DFT results

PBE run on Cd₂SeSO₈ [C2/m], superlattice, 2/2 stacking finished: electron band mass = 0.44 mₑ